Task: estimate the HSE06 result for the Cd$_\text{C}$ defect in diamond (carbon) (charge +1, spin 3/2, about Td symmetry, nucleus: C with 4 C at 1.49 to 1.56 Å, 1.49 Å from the atom with the most spin, mean of 12 alike).
Answer: isotropic ¹³C hyperfine coupling a -5.71 MHz, axial ¹³C hyperfine coupling b (A∥ = a + 2b) 0.79 MHz, net spin on the atom (in its Voronoi cell) 0.009 electrons, net s spin on the atom (in its PAW sphere) -0.002 electrons and net p spin on the atom (in its PAW sphere) -0.002 electrons